First-principles data

A freestanding sheet of BiSbTe₃ was studied in PBEsol+D3(BJ), where its VBM depth below vacuum equals 5.28 eV.
A (001)-oriented surface of magnesium tantalum niobium oxide MgTaNbO₆ (space group P4̄2₁m) (9.2 Å slab) was studied in DFT-PBEsol, where its VBM depth below vacuum equals 7.63 eV.
Within DFT-PBEsol, the (11-20) surface of Mg2SSe (space group R-3m) (5.6 Å film) is found to have a VBM depth below vacuum of 4.60 eV.
The (010) surface of GeSi2N4 (space group P21/m) (6.0 Å film) was studied in DFT-PBE, where its VBM depth below vacuum equals 6.15 eV.
The (11-20) surface of CdZnSeTe (space group R3m) (15.3 Å film) was studied in DFT-r2SCAN, where its VBM depth below vacuum equals 5.70 eV.
a BiSbSeTe₂(010) slab (space group Cm) (8.5 Å slab) was studied in DFT-PBEsol, where its VBM depth below vacuum equals 4.72 eV.
Within DFT-PBE, a t-zirconia(100) slab (5.4 Å slab) is found to have a VBM depth below vacuum of 4.93 eV.
A sheet of BiSbSe2Te (space group R3m) (2 layers) was studied in r2SCAN+D3(BJ) (remark: doubtful), where its VBM depth below vacuum equals 4.72 eV.
Within DFT-r2SCAN, the (110) surface of CsCl-type TlI (space group Pm-3m) (14.9 Å film) is found to have a VBM depth below vacuum of 5.74 eV. When TlI (Cmcm) is measured, the ionisation energy is 5.6 eV (p-type).
a wurtzite gallium arsenide(101̄0) slab (space group P6₃mc) (17.5 Å slab) was studied in DFT-r2SCAN, where its VBM depth below vacuum equals 5.08 eV. In the lab, GaAs (F-43m) shows an ionisation energy of 5.56 eV.
A (112̄0)-oriented surface of AgInS₂ (silver indium sulfide) (space group R3̄m) (3.8 Å slab) was studied in DFT (LDA), where its VBM depth below vacuum equals 6.63 eV.
A (110)-oriented surface of InBi (indium bismuthide) (space group F4̄3m) (7.3 Å slab) was studied in DFT-PBEsol, where its VBM depth below vacuum equals 4.21 eV.